First-principles data

A Cd-for-Sn substitution in Rh3Sn intermetallic (space group I4/mmm) (1 of 8 replaced) was studied in r²SCAN, where its substitution energy equals 1.08 eV.
Within PBEsol, the copper arsenide Cu8As (space group I4/mmm) is found to have a volume of 11.8 Å³/atom.
The (001) surface of BiAlO3 (space group Pcca) (19.6 Å film) was studied in r2SCAN+D4, where its electron affinity equals 3.65 eV.
Within r²SCAN, a neutral O vacancy defect in SrTaNO2 (space group I4cm) (40-site supercell) is found to have a theoretical widest gap near the Fermi level of 1.257 eV and a theoretical gap between filled and empty levels of 0.438 eV. In the lab, undoped SrTaNO2 (I4/mcm) shows an optical gap of 2.1 eV (powder, diffuse reflectance onset).
A two-dimensional crystal of magnesium vanadium iodide Mg2VI6 (space group P-31m) (thickness 1 layer) was studied in PET-OMat-S+D3(BJ) (machine-learned potential), where its cleavage energy equals 0.23 J/m2.
The (001) facet of A15 molybdenum (5.6 Å thick film) was studied in PBEsol, where its surface energy equals 3.26 J/m2. In experiments on Mo (phase not stated), the mean surface energy is 1.96 J/m² (at the melting point).
Within r²SCAN, AgSnAsTe3 (space group P2_1/m) is found to have an energy of formation of -0.07 eV/atom.
The (010) facet of titanium manganese antimonide TiMnSb (space group Pnma) (5.7 Å thick film) was studied in r²SCAN (remark: doubtful), where its work function equals 4.06 eV.
The (100) surface of PdAuAg4 (space group C2/m) (12.8 Å film) was studied in r2SCAN+SOC, where its density of states within about 0.2 eV of the Fermi level equals 0.292 states/eV per atom.
The (110) surface of LaZnAl (space group C2/m) (7.9 Å film) was studied in PBEsol, where its surface energy equals 1.43 J/m2.
Within PBEsol, a Gd-for-La substitution in fergusonite lanthanum niobate (space group C2/c) (1 of 4 replaced) is found to have a substitution energy of 0.08 eV.
The (110) facet of L21 ZrCu2In (4.5 Å thick film) was studied in HSE06 (remark: doubtful: it includes the strain energy of another functional's geometry), where its surface energy equals 1.43 J/m2.
the titanium palladium silicide TiPdSi (space group P-62m) was studied in PBEsol, where its density of states within about 0.2 eV of the Fermi level equals 0.556 states/eV per atom, its shear modulus (Hill average) equals 88.07 GPa, its Young's modulus (Hill average) equals 227.4 GPa, its elastic constant C11 equals 294.3 GPa, its elastic constant C12 equals 119.3 GPa and its elastic constant C13 equals 141.9 GPa.
TaTi5C4Si2 (space group P-3m1) was studied in r2SCAN+SOC, where its density of states within about 0.4 eV of the Fermi level equals 0.307 states/eV per atom.
The (11-20) facet of lithium lutetium telluride LiLuTe2 (space group R-3m) (18.9 Å thick film) was studied in r²SCAN, where its electron affinity equals 3.61 eV.
A neutral Sb vacancy defect in strontium palladium antimonide SrPdSb (space group I4_1md) (30-atom supercell, referenced to the pure elements) was studied in PBEsol, where its defect formation energy equals 2.91 eV.